Relaxed structures from a DFT study of these cases:
- (cyclopentadienyl)tris(dimethylamido)hafnium adsorbed on a full inhibitor layer of aniline (bound by aniline → C6H6N* + ½ H2; 2.7 per nm²) on bare W(110)
- the reaction HfCp(NMe2)3 → C11H22HfN3* + H* (by C-H scission; HfCp(NMe2)3 = (cyclopentadienyl)tris(dimethylamido)hafnium) at a full inhibitor layer of aniline (bound by aniline → C6H6N* + ½ H2; 2.7 per nm²) on bare W(110)
- the reaction [C6H5N]H* + HfCp(NMe2)3 → [C6H5N]Hf(C5H5)(NMe2)2* + HNMe2 (HfCp(NMe2)3 = (cyclopentadienyl)tris(dimethylamido)hafnium) at a full inhibitor layer of aniline (bound by aniline → C6H6N* + ½ H2; 2.7 per nm²) on bare W(110)
- the reaction HfCp(NMe2)3 → Hf(C5H5)(NMe2)2* + NMe2* (HfCp(NMe2)3 = (cyclopentadienyl)tris(dimethylamido)hafnium) at a full inhibitor layer of aniline (bound by aniline → C6H6N* + ½ H2; 2.7 per nm²) on bare W(110)
- (cyclopentadienyl)tris(dimethylamido)hafnium adsorbed on a full inhibitor layer of aniline (bound by aniline → C6H6N* + ½ H2; 2.7 per nm²), less one molecule per cell, on bare W(110)
- the reaction HfCp(NMe2)3 → C11H22HfN3* + H* (by C-H scission; HfCp(NMe2)3 = (cyclopentadienyl)tris(dimethylamido)hafnium) at a full inhibitor layer of aniline (bound by aniline → C6H6N* + ½ H2; 2.7 per nm²), less one molecule per cell, on bare W(110)

They can include metastable forms and reference structures, such as a clean host or a free molecule. Learned potentials proposed many of the starting structures, and made any amorphous part.

A slab (C35H47HfN7W84), relaxed in r2SCAN+rVV10 with the first 42 atoms held:
174
Lattice="12.9382 0 0 -5.9863 11.47 0 0 0 30" pbc="T T F"
W 3.862 0.273 6
W 11.586 0.819 6
W 6.373 1.365 6
W 1.159 1.912 6
W 8.883 2.458 6
W 3.669 3.004 6
W -1.545 3.55 6
W 6.179 4.096 6
W 0.965 4.643 6
W 8.69 5.189 6
W 3.476 5.735 6
W -1.738 6.281 6
W 5.986 6.827 6
W 0.772 7.374 6
W 8.497 7.92 6
W 3.283 8.466 6
W -1.931 9.012 6
W 5.793 9.558 6
W 0.579 10.104 6
W -4.635 10.651 6
W 3.09 11.197 6
W 0 0 8.235
W 7.724 0.546 8.235
W 2.51 1.092 8.235
W 10.235 1.639 8.235
W 5.021 2.185 8.235
W -0.193 2.731 8.235
W 7.531 3.277 8.235
W 2.317 3.823 8.235
W 10.042 4.37 8.235
W 4.828 4.916 8.235
W -0.386 5.462 8.235
W 7.338 6.008 8.235
W 2.124 6.554 8.235
W -3.09 7.101 8.235
W 4.635 7.647 8.235
W -0.579 8.193 8.235
W 7.145 8.739 8.235
W 1.931 9.285 8.235
W -3.283 9.832 8.235
W 4.441 10.378 8.235
W -0.772 10.924 8.235
W 3.872 0.272 10.444
W 0.759 7.403 10.434
W 3.287 8.452 10.445
W 0.59 10.107 10.433
W 3.113 11.169 10.419
W 11.59 0.84 10.457
W 6.351 1.363 10.464
W 1.154 1.916 10.525
W 8.888 2.463 10.479
W 3.638 3.013 10.48
W -1.55 3.553 10.451
W 6.199 4.077 10.461
W 0.964 4.647 10.495
W 8.696 5.185 10.479
W 3.461 5.744 10.486
W -1.753 6.291 10.48
W 5.997 6.819 10.462
W 8.493 7.92 10.494
W -1.934 9.021 10.486
W 5.808 9.553 10.517
W -4.628 10.653 10.504
W 7.851 0.531 12.588
W 10.258 1.713 12.6
W 4.846 4.867 12.634
W -0.387 5.516 12.558
W -0.602 8.243 12.633
W -3.283 9.799 12.639
W 4.405 10.415 12.579
W 2.628 1.068 12.693
W 5.032 2.158 12.653
W -0.176 2.767 12.684
W 7.511 3.28 12.714
W 9.989 4.366 12.672
W 7.302 5.993 12.658
W 2.07 6.567 12.659
W -3.037 7.107 12.725
W 4.623 7.631 12.715
W 7.097 8.734 12.707
W 1.923 9.244 12.675
W -0.689 10.931 12.705
W 12.785 0.011 12.819
W 2.279 3.904 12.858
N 6.29 2.154 14.364
N 2.675 5.569 14.415
N 0.999 3.134 14.463
N -2.964 5.686 14.46
C 6.629 0.756 14.552
C 4.05 5.989 14.585
C -5.118 10.395 14.611
C -3.761 11.054 14.572
C 8.044 0.476 14.75
C 1 1.734 14.689
C 2.462 10.535 14.683
C 2.277 1.047 14.806
C 4.998 4.917 14.824
C 5.816 7.701 14.815
C 0.08 9.82 14.767
C -0.374 11.207 14.847
C 6.414 5.274 14.859
H 9.078 5.452 14.878
C 6.84 6.642 14.876
C 4.404 7.369 14.875
C 1.507 9.464 14.858
C -0.241 1.087 15.001
H 7.845 9.365 14.975
H 3.484 10.339 15.03
H -0.779 7.111 15.106
H -2.976 10.51 15.108
C 6.653 11.147 15.054
H 6.043 2.642 15.226
H 0.594 3.687 15.215
H -0.607 9.099 15.213
H 8.656 1.19 15.295
H 11.851 1.693 15.305
H 7.086 4.548 15.311
H 2.135 5.514 15.277
H 6.068 8.618 15.335
H 4.639 4.055 15.379
C -1.966 5.364 15.413
H 7.745 6.88 15.426
H 3.709 8.013 15.4
H 4.752 0.001 15.456
H 2.99 1.454 15.519
H 1.77 8.617 15.484
H 5.816 10.646 15.519
C -0.852 6.175 15.643
H 9.951 3.58 16.034
H -3.568 8.493 16.034
C -2.123 4.216 16.211
C 0.073 5.852 16.638
H 0.892 6.536 16.837
C -3.188 8.24 17.014
H -4.313 11.123 17.126
C -1.202 3.898 17.194
H 4.934 9.286 17.23
C -0.087 4.711 17.413
H 8.859 6.229 17.377
H 5.564 6.902 17.407
H -1.913 9.993 17.538
C -3.441 7.034 17.712
H -1.35 3.009 17.799
C -2.296 9.015 17.792
H 0.802 0.976 17.893
C 1.635 0.266 18.029
H 2.564 0.86 18.071
H 5.874 10.496 18.135
H 0.625 4.468 18.192
C 5.477 9.48 18.17
C 6.012 7.168 18.375
N 6.538 8.521 18.384
H 6.797 6.438 18.591
C -2.708 7.062 18.916
C -2.004 8.289 18.971
H 4.722 9.436 18.974
H 5.232 7.042 19.144
Hf -4.504 8.892 19.075
N -4.529 10.922 19.21
H -2.7 6.287 19.667
H -1.36 8.623 19.771
H 0.532 0.968 20.349
C 1.38 0.268 20.401
H 2.289 0.875 20.537
N 8.275 8.362 21.04
H 6.227 8.864 20.963
H -4.732 11.114 21.287
H -2.708 7.794 21.572
C 6.969 8.489 21.67
C -3.703 7.875 22.006
H 6.613 7.522 22.056
H 8.951 6.885 22.396
H 7.005 9.183 22.523
H -3.635 8.549 22.872

A slab (C35H47HfN7W84), relaxed in r2SCAN+rVV10 with the first 42 atoms held:
174
Lattice="12.9382 0 0 -5.9863 11.47 0 0 0 30" pbc="T T F"
W 3.862 0.273 6
W 11.586 0.819 6
W 6.373 1.365 6
W 1.159 1.912 6
W 8.883 2.458 6
W 3.669 3.004 6
W -1.545 3.55 6
W 6.179 4.096 6
W 0.965 4.643 6
W 8.69 5.189 6
W 3.476 5.735 6
W -1.738 6.281 6
W 5.986 6.827 6
W 0.772 7.374 6
W 8.497 7.92 6
W 3.283 8.466 6
W -1.931 9.012 6
W 5.793 9.558 6
W 0.579 10.104 6
W -4.635 10.651 6
W 3.09 11.197 6
W 0 0 8.235
W 7.724 0.546 8.235
W 2.51 1.092 8.235
W 10.235 1.639 8.235
W 5.021 2.185 8.235
W -0.193 2.731 8.235
W 7.531 3.277 8.235
W 2.317 3.823 8.235
W 10.042 4.37 8.235
W 4.828 4.916 8.235
W -0.386 5.462 8.235
W 7.338 6.008 8.235
W 2.124 6.554 8.235
W -3.09 7.101 8.235
W 4.635 7.647 8.235
W -0.579 8.193 8.235
W 7.145 8.739 8.235
W 1.931 9.285 8.235
W -3.283 9.832 8.235
W 4.441 10.378 8.235
W -0.772 10.924 8.235
W 3.872 0.272 10.444
W 0.759 7.403 10.433
W 3.287 8.453 10.444
W 0.59 10.108 10.433
W 3.115 11.17 10.419
W 11.591 0.839 10.462
W 6.352 1.363 10.464
W 1.153 1.915 10.525
W 8.889 2.463 10.48
W 3.638 3.013 10.479
W -1.55 3.552 10.454
W 6.199 4.076 10.46
W 0.964 4.647 10.494
W 8.697 5.184 10.478
W 3.46 5.744 10.484
W -1.754 6.29 10.48
W 5.996 6.819 10.46
W 8.493 7.92 10.494
W -1.935 9.022 10.486
W 5.809 9.553 10.518
W -4.629 10.653 10.507
W 7.85 0.532 12.584
W 10.257 1.714 12.608
W 4.844 4.865 12.631
W -0.388 5.516 12.556
W 7.3 5.992 12.648
W -0.604 8.246 12.629
W -3.286 9.799 12.645
W 4.407 10.417 12.581
W 2.626 1.069 12.69
W 5.033 2.159 12.652
W -0.178 2.769 12.686
W 7.51 3.28 12.716
W 9.989 4.366 12.676
W 2.069 6.567 12.657
W -3.036 7.107 12.722
W 4.621 7.63 12.709
W 7.099 8.731 12.71
W 1.923 9.244 12.673
W -0.689 10.933 12.706
W 12.788 0.007 12.828
W 2.278 3.905 12.854
N 6.294 2.155 14.363
N 2.683 5.564 14.409
N 0.998 3.136 14.464
N 9.947 5.698 14.466
C 6.634 0.756 14.55
C 4.057 5.988 14.579
C -5.084 10.388 14.646
C -3.74 11.066 14.577
C 8.052 0.479 14.744
C 1.009 1.736 14.691
C 2.469 10.537 14.672
C 2.29 1.059 14.805
C 5.012 4.924 14.818
C 6.426 5.292 14.845
C 5.806 7.716 14.812
C 0.088 9.819 14.762
C -0.367 11.206 14.847
H 9.042 5.467 14.863
C 6.838 6.668 14.856
C 4.4 7.37 14.87
C 1.516 9.465 14.853
C -0.226 1.079 15.011
H -0.7 7.015 15.007
H 7.905 9.371 15.04
H 3.494 10.344 15.018
H -2.941 10.517 15.087
C 6.685 11.139 15.077
H 6.048 2.642 15.226
H 0.592 3.69 15.217
H -0.597 9.092 15.203
H 8.664 1.19 15.294
H 11.86 1.677 15.317
H 7.101 4.578 15.311
H 2.15 5.492 15.275
H 6.053 8.64 15.32
H 4.661 4.064 15.383
H 7.751 6.915 15.387
H 3.692 8.01 15.381
H 4.767 -0.001 15.468
H 3.01 1.486 15.498
C -2.027 5.397 15.456
H 1.781 8.621 15.483
C -0.853 6.138 15.625
H 5.855 10.636 15.552
H 9.766 3.746 16.22
C 10.675 4.33 16.341
H -3.423 7.944 16.261
C 0.061 5.813 16.629
H 0.935 6.441 16.769
H 4.506 9.272 17.01
H -2.755 9.338 17.117
H 10.528 0.188 17.152
H -3.092 11.437 17.181
C -1.352 4.011 17.334
C -3.205 8.355 17.262
H 0.688 1.41 17.541
C -0.173 4.744 17.484
H 7.738 6.563 17.476
H -2.441 7.695 17.703
H -1.565 3.187 18.006
H 5.559 8.285 18.026
C 4.952 9.194 18.014
C 2.433 0.173 18.133
N -4.383 8.429 18.104
C 10.912 0.084 18.182
C 1.267 0.943 18.324
H 0.533 4.496 18.267
N 5.738 10.372 18.334
H 11.479 0.983 18.419
C 8.085 7.078 18.384
H 4.12 9.056 18.722
H 10.029 0.055 18.84
H 8.895 6.465 18.81
Hf 7.633 10.025 19.038
H 7.262 7.089 19.101
C -3.113 11.182 19.398
H -2.252 10.556 19.579
C 0.98 0.96 19.71
H 0.14 1.448 20.185
C 1.978 0.205 20.376
N 7.106 9.105 20.781
H 5.133 9.784 20.945
H -3.899 8.301 20.97
H 2.032 0.023 21.439
C 5.89 9.275 21.543
C 8.124 8.427 21.556
H 7.792 7.424 21.864
H 5.481 8.305 21.863
H -4.555 8.978 22.475
H 6.056 9.867 22.458

A slab (C35H47HfN7W84), relaxed in r2SCAN+rVV10 with the first 42 atoms held:
174
Lattice="12.9382 0 0 -5.9863 11.47 0 0 0 30" pbc="T T F"
W 3.862 0.273 6
W 11.586 0.819 6
W 6.373 1.365 6
W 1.159 1.912 6
W 8.883 2.458 6
W 3.669 3.004 6
W -1.545 3.55 6
W 6.179 4.096 6
W 0.965 4.643 6
W 8.69 5.189 6
W 3.476 5.735 6
W -1.738 6.281 6
W 5.986 6.827 6
W 0.772 7.374 6
W 8.497 7.92 6
W 3.283 8.466 6
W -1.931 9.012 6
W 5.793 9.558 6
W 0.579 10.104 6
W -4.635 10.651 6
W 3.09 11.197 6
W 0 0 8.235
W 7.724 0.546 8.235
W 2.51 1.092 8.235
W 10.235 1.639 8.235
W 5.021 2.185 8.235
W -0.193 2.731 8.235
W 7.531 3.277 8.235
W 2.317 3.823 8.235
W 10.042 4.37 8.235
W 4.828 4.916 8.235
W -0.386 5.462 8.235
W 7.338 6.008 8.235
W 2.124 6.554 8.235
W -3.09 7.101 8.235
W 4.635 7.647 8.235
W -0.579 8.193 8.235
W 7.145 8.739 8.235
W 1.931 9.285 8.235
W -3.283 9.832 8.235
W 4.441 10.378 8.235
W -0.772 10.924 8.235
W 3.871 0.271 10.443
W 0.759 7.4 10.433
W 3.288 8.452 10.441
W 0.589 10.106 10.429
W 3.117 11.174 10.423
W 11.592 0.841 10.468
W 6.354 1.364 10.463
W 1.151 1.915 10.53
W 8.891 2.465 10.493
W 3.638 3.011 10.484
W -1.556 3.555 10.462
W 6.198 4.077 10.455
W 0.965 4.643 10.493
W 8.692 5.181 10.49
W 3.462 5.742 10.487
W -1.754 6.285 10.471
W 5.993 6.817 10.463
W 8.489 7.921 10.482
W -1.93 9.022 10.475
W 5.805 9.555 10.514
W -4.632 10.657 10.501
W -0.388 5.518 12.55
W 7.839 0.517 12.591
W 10.26 1.702 12.632
W 4.856 4.854 12.637
W -0.605 8.231 12.634
W -3.28 9.795 12.63
W 4.402 10.424 12.591
W 2.637 1.05 12.707
W 5.036 2.145 12.654
W -0.177 2.781 12.693
W 7.504 3.263 12.728
W 10.003 4.391 12.731
W 7.285 6.016 12.669
W 2.077 6.565 12.654
W -3.056 7.128 12.672
W 4.617 7.629 12.717
W 7.09 8.743 12.689
W 1.927 9.234 12.663
W -0.691 10.919 12.698
W 12.8 0.018 12.832
W 2.268 3.897 12.859
H 9.173 3.083 13.832
N 6.235 2.107 14.39
N 2.631 5.568 14.416
C 6.591 0.707 14.55
N 1.039 3.051 14.464
N -3.009 5.831 14.451
C 4.007 5.972 14.581
C -5.064 10.325 14.614
C 2.474 10.534 14.62
C -3.702 10.979 14.586
C 8.015 0.464 14.737
C 1.069 1.641 14.669
C 0.113 9.747 14.705
C 2.346 0.969 14.83
C 4.929 4.875 14.815
C 6.348 5.205 14.82
C 5.801 7.645 14.824
C 1.55 9.431 14.824
C -0.388 11.126 14.832
H -0.615 4.84 14.933
H 9.007 5.805 14.869
C 6.809 6.569 14.875
C 4.386 7.343 14.885
H 7.906 9.284 14.948
C -0.168 1.005 15.024
H 3.511 10.371 14.954
H -0.549 8.977 15.118
H -2.926 10.414 15.113
C 6.719 11.073 15.083
H 7.013 4.453 15.238
H 8.621 1.194 15.275
H 11.931 1.623 15.305
H 5.97 2.578 15.255
H 0.739 3.572 15.285
H 2.073 5.618 15.264
H 6.076 8.565 15.326
H 4.553 4.018 15.37
C -2.107 6.266 15.447
H 3.696 8.004 15.395
H 7.667 6.771 15.515
H 1.821 8.607 15.478
H 5.865 10.57 15.518
H -1.25 11.348 15.454
H 3.051 1.375 15.552
C -0.853 5.673 15.604
H 10.64 3.21 16.079
H -3.437 7.777 16.201
C -2.481 7.283 16.34
C -0.015 6.053 16.65
H 10.421 1.454 16.726
C 10.174 2.508 16.767
H 8.513 4.681 16.819
H 0.929 5.541 16.809
H 6.287 0.76 16.981
H 2.309 10.83 17.269
C -1.633 7.675 17.365
H 3.964 10.231 17.365
C -0.394 7.059 17.532
H 6.153 3.389 17.561
N 9.305 2.918 17.678
C 9.047 4.355 17.719
H 9.986 4.912 17.777
C 6.205 1.192 17.969
H -1.94 8.471 18.036
C 3.067 10.459 17.962
C 6.14 2.577 18.276
H 0.264 7.354 18.34
H 2.708 9.506 18.381
H 8.438 4.605 18.589
N 3.366 11.425 19.004
Hf 8.329 1.698 19.146
C 6.161 0.473 19.185
H 0.218 10.868 19.283
H 5.321 10.725 19.385
C 6.059 2.709 19.679
H 10.854 2.429 19.824
C 4.373 10.91 19.911
C 6.084 1.409 20.245
H 6.013 3.639 20.225
H 4.057 9.957 20.357
H 10.551 0.141 20.723
C 10.429 2.846 20.745
H 10.647 3.923 20.743
N 8.995 2.595 20.834
H 6.044 1.17 21.297
H 10.968 2.393 21.588
H 7.389 2.943 22.134
C 8.457 3.136 22.058
H 8.613 4.224 22.119
H 8.945 2.693 22.937

A slab (C35H47HfN7W84, net moment 0.7 μB), relaxed in r2SCAN+rVV10 with the first 42 atoms held:
174
Lattice="12.9382 0 0 -5.9863 11.47 0 0 0 30" pbc="T T F"
W 3.862 0.273 6
W 11.586 0.819 6
W 6.373 1.365 6
W 1.159 1.912 6
W 8.883 2.458 6
W 3.669 3.004 6
W -1.545 3.55 6
W 6.179 4.096 6
W 0.965 4.643 6
W 8.69 5.189 6
W 3.476 5.735 6
W -1.738 6.281 6
W 5.986 6.827 6
W 0.772 7.374 6
W 8.497 7.92 6
W 3.283 8.466 6
W -1.931 9.012 6
W 5.793 9.558 6
W 0.579 10.104 6
W -4.635 10.651 6
W 3.09 11.197 6
W 0 0 8.235
W 7.724 0.546 8.235
W 2.51 1.092 8.235
W 10.235 1.639 8.235
W 5.021 2.185 8.235
W -0.193 2.731 8.235
W 7.531 3.277 8.235
W 2.317 3.823 8.235
W 10.042 4.37 8.235
W 4.828 4.916 8.235
W -0.386 5.462 8.235
W 7.338 6.008 8.235
W 2.124 6.554 8.235
W -3.09 7.101 8.235
W 4.635 7.647 8.235
W -0.579 8.193 8.235
W 7.145 8.739 8.235
W 1.931 9.285 8.235
W -3.283 9.832 8.235
W 4.441 10.378 8.235
W -0.772 10.924 8.235
W 3.871 0.272 10.443
W 0.76 7.401 10.435
W 3.287 8.451 10.443
W 0.589 10.106 10.43
W 3.116 11.173 10.423
W 11.592 0.841 10.468
W 6.354 1.363 10.464
W 1.151 1.915 10.531
W 8.892 2.464 10.492
W 3.638 3.012 10.485
W -1.555 3.555 10.459
W 6.198 4.077 10.455
W 0.965 4.644 10.494
W 8.692 5.181 10.488
W 3.462 5.742 10.488
W -1.754 6.286 10.471
W 5.993 6.817 10.463
W 8.49 7.922 10.481
W -1.929 9.023 10.475
W 5.806 9.555 10.515
W -4.632 10.656 10.502
W 7.841 0.518 12.591
W 10.262 1.701 12.626
W 4.858 4.854 12.638
W -0.388 5.519 12.553
W -0.606 8.23 12.635
W -3.28 9.797 12.63
W 4.402 10.422 12.588
W 2.638 1.05 12.709
W 5.037 2.145 12.654
W -0.179 2.781 12.69
W 7.505 3.262 12.73
W 10.003 4.391 12.723
W 7.284 6.017 12.667
W 2.077 6.564 12.657
W -3.057 7.127 12.673
W 4.617 7.627 12.716
W 7.091 8.742 12.689
W 1.925 9.234 12.671
W -0.689 10.922 12.698
W 12.798 0.02 12.837
W 2.267 3.895 12.861
H 9.179 3.093 13.829
N 6.242 2.108 14.386
N 2.631 5.566 14.419
N -3.015 5.824 14.44
N 1.03 3.045 14.461
C 6.599 0.708 14.554
C 4.008 5.97 14.584
C -5.062 10.322 14.613
C 2.48 10.537 14.636
C -3.702 10.979 14.589
C 8.023 0.466 14.742
C 1.056 1.635 14.665
C 0.121 9.747 14.703
C 2.338 0.969 14.83
C 4.931 4.874 14.817
C 6.351 5.206 14.818
C 5.799 7.646 14.825
C 1.557 9.434 14.833
C -0.381 11.125 14.83
H -0.662 4.767 14.93
H 9.005 5.781 14.867
C 6.809 6.572 14.872
C 4.386 7.341 14.885
H 7.91 9.28 14.945
C -0.177 0.996 15.032
H 3.515 10.373 14.975
H -0.541 8.974 15.113
H -2.927 10.419 15.123
C 6.719 11.065 15.088
H 5.987 2.589 15.249
H 7.019 4.459 15.239
H 8.624 1.193 15.286
H 11.919 1.604 15.332
H 0.732 3.566 15.283
H 2.071 5.62 15.267
H 6.073 8.566 15.328
H 4.559 4.019 15.375
C -2.106 6.236 15.442
H 3.696 8.002 15.397
H 7.668 6.775 15.51
H 1.826 8.609 15.485
H 5.871 10.557 15.529
H -1.243 11.343 15.455
H 3.033 1.378 15.559
C -0.87 5.608 15.6
H -3.403 7.772 16.202
H 10.686 3.042 16.317
C -2.457 7.257 16.337
C -0.024 5.962 16.648
H 8.656 4.66 16.827
H 0.902 5.419 16.812
H 6.051 1.06 16.943
H 10.354 1.324 17.017
C 10.15 2.387 16.998
H 1.963 11.046 17.283
C -1.601 7.623 17.366
H 6.163 3.704 17.475
C -0.379 6.973 17.533
H 3.489 10.208 17.537
N 9.233 2.891 17.84
C 9.082 4.342 17.787
C 5.948 1.524 17.914
H 10.051 4.837 17.905
H -1.891 8.418 18.043
C 2.573 10.548 18.042
C 6.017 2.913 18.197
H 0.281 7.245 18.348
H 2.03 9.649 18.374
H 8.42 4.688 18.584
C 5.746 0.836 19.132
N 2.882 11.434 19.149
Hf 8.048 1.818 19.224
H -0.32 11.236 19.247
C 5.864 3.079 19.591
H 4.652 10.438 19.721
H 10.589 2.222 20.104
H 5.889 4.019 20.122
C 3.689 10.76 20.144
C 5.709 1.795 20.172
H 3.185 9.858 20.523
N 8.694 2.613 20.973
C 10.15 2.695 20.989
H 10.494 3.739 21.005
H 3.89 11.414 20.992
H 5.581 1.582 21.223
H 10.568 2.189 21.871
H 7.05 3.16 22.154
C 8.137 3.213 22.161
H 8.427 4.271 22.251
H 8.494 2.706 23.069

A slab (C35H47HfN7W84), relaxed in r2SCAN+rVV10 with the first 42 atoms held:
174
Lattice="12.9382 0 0 -5.9863 11.47 0 0 0 30" pbc="T T F"
W 3.862 0.273 6
W 11.586 0.819 6
W 6.373 1.365 6
W 1.159 1.912 6
W 8.883 2.458 6
W 3.669 3.004 6
W -1.545 3.55 6
W 6.179 4.096 6
W 0.965 4.643 6
W 8.69 5.189 6
W 3.476 5.735 6
W -1.738 6.281 6
W 5.986 6.827 6
W 0.772 7.374 6
W 8.497 7.92 6
W 3.283 8.466 6
W -1.931 9.012 6
W 5.793 9.558 6
W 0.579 10.104 6
W -4.635 10.651 6
W 3.09 11.197 6
W 0 0 8.235
W 7.724 0.546 8.235
W 2.51 1.092 8.235
W 10.235 1.639 8.235
W 5.021 2.185 8.235
W -0.193 2.731 8.235
W 7.531 3.277 8.235
W 2.317 3.823 8.235
W 10.042 4.37 8.235
W 4.828 4.916 8.235
W -0.386 5.462 8.235
W 7.338 6.008 8.235
W 2.124 6.554 8.235
W -3.09 7.101 8.235
W 4.635 7.647 8.235
W -0.579 8.193 8.235
W 7.145 8.739 8.235
W 1.931 9.285 8.235
W -3.283 9.832 8.235
W 4.441 10.378 8.235
W -0.772 10.924 8.235
W 3.862 0.265 10.429
W -1.544 3.55 10.443
W 6.205 4.092 10.427
W 0.771 7.403 10.44
W 0.588 10.12 10.448
W 11.581 0.838 10.458
W 6.362 1.35 10.471
W 1.153 1.91 10.529
W 8.877 2.457 10.479
W 3.662 2.997 10.504
W 0.977 4.64 10.499
W 8.71 5.203 10.46
W 3.465 5.744 10.496
W -1.743 6.282 10.473
W 5.992 6.828 10.462
W 8.495 7.917 10.483
W 3.285 8.458 10.453
W -1.935 9.011 10.472
W 5.797 9.56 10.52
W -4.636 10.65 10.495
W 3.09 11.179 10.462
W 10.248 1.697 12.574
W 5.045 2.157 12.617
W 7.518 3.309 12.587
W 4.894 4.835 12.638
W -0.371 5.502 12.565
W 7.32 6.031 12.649
W -0.598 8.199 12.611
W -3.278 9.775 12.616
W 4.379 10.426 12.622
W 2.604 1.03 12.692
W -0.177 2.763 12.692
W 10.029 4.38 12.657
W 2.091 6.548 12.674
W -3.036 7.09 12.724
W 4.629 7.628 12.725
W 7.08 8.746 12.699
W 1.916 9.279 12.689
W -0.736 10.933 12.689
W 12.771 0.018 12.824
W 7.771 0.603 12.778
W 2.293 3.876 12.87
N 2.681 5.504 14.424
N 1.013 3.085 14.466
N 9.982 5.644 14.463
C 0.137 9.571 14.495
C -3.831 10.98 14.544
C 4.064 5.889 14.606
C -5.196 10.353 14.578
C 1.005 1.682 14.701
C 2.351 10.599 14.7
C 2.26 0.957 14.801
C 5.013 4.804 14.803
C 6.433 5.155 14.759
H -0.489 8.702 14.782
C 1.567 9.372 14.798
H 9.079 5.422 14.871
C 6.873 6.522 14.867
C 4.439 7.262 14.901
C 5.846 7.579 14.856
H 7.777 9.31 14.913
C -0.527 10.852 14.866
C 7.697 0.449 14.977
C -0.253 1.058 15.009
H 3.393 10.528 15.041
H 7.101 4.376 15.137
H -3.08 10.392 15.081
C 6.602 11.121 15.058
H 0.635 3.64 15.232
H -0.78 7.052 15.175
H 11.851 1.684 15.304
H 4.723 3.909 15.338
H 2.135 5.464 15.285
C -1.979 5.316 15.442
H 7.767 6.732 15.448
H 3.745 7.917 15.413
H 6.104 8.494 15.375
H -1.461 10.748 15.401
C 6.295 0.428 15.476
H 8.337 1.151 15.506
H 3.038 1.299 15.473
H 1.85 8.595 15.502
H 5.746 10.634 15.508
C -0.87 6.119 15.707
H 9.949 3.506 15.99
H 3.029 3.256 16.074
C -2.14 4.149 16.207
N 5.842 1.237 16.366
C 0.051 5.773 16.698
H 0.876 6.446 16.912
H 6.867 2.984 16.951
C 3.094 3.13 17.143
H -1.519 9.331 17.058
C -1.228 3.81 17.195
C -0.117 4.618 17.448
H 1.71 1.435 17.503
H -0.115 10.302 17.543
H 8.288 4.91 17.71
H 6.541 5.204 17.715
H 9.134 2.699 17.812
H -1.378 2.906 17.775
H 4.52 4.721 17.752
H -3.727 9.946 17.801
C 2.381 2.179 17.905
N 7.061 3.176 17.934
C -1.106 9.969 17.858
H 8.022 1.321 18.035
C 3.869 3.908 18.033
Hf 4.831 1.522 18.14
H 0.596 4.349 18.217
C 7.332 4.595 18.152
N -1.985 11.088 18.157
C 8.217 2.358 18.305
C -3.249 10.546 18.597
H -0.979 9.31 18.732
H -3.951 11.321 18.896
H 7.382 4.806 19.223
C 2.706 2.376 19.268
C 3.624 3.447 19.345
H 8.376 2.41 19.382
H -3.118 9.871 19.458
N 5.794 1.178 19.969
H 2.347 1.795 20.104
H 4.075 3.826 20.248
H -0.68 10.613 20.209
H 6.377 3.18 20.283
C 6.274 2.242 20.826
C -0.281 11.448 20.775
H 0.707 11.156 21.166
H 7.251 1.998 21.274
H 5.056 0.127 21.655
H 5.587 2.417 21.673
